compound & case & method & remark & elastic constant C11 [GPa] & elastic constant C22 [GPa] & elastic constant C33 [GPa] & elastic constant C23 [GPa] & elastic constant C13 [GPa] & elastic constant C12 [GPa] \\
\hline
polar orthorhombic Hf0.5Zr0.5O2 (space group 29) with cation-site Zn at 3.12% and compensating O vacancies on 1.56% of the O sublattice & biaxially strained (0%) (001) film, one Zr16Hf15ZnO63 special quasi-random supercell, monodomain state, direction 1 the long axis and direction 3 the polar axis, with P measured from fluorite & DFT-LDA & not checked against measurements & 388 & 388 & 383 & 133 & 127 & 157 \\